Computed values

additional Ba atom in porous low-k organosilicate (SiCOH) containing two CH3 groups for every three Si, defect charge 0, energetically preferred site of each cell, arithmetic mean over cells
functional: r2SCAN
remark: this method missed its lab check; the glass is a bond-switching model
distance from Ba to its nearest atom: 2.38 Å